{"formula": "AlAs4Ga2In", "sg": "I-4", "xc": "DFT (r2SCAN)", "mean atomic volume [Å3/atom]": 24}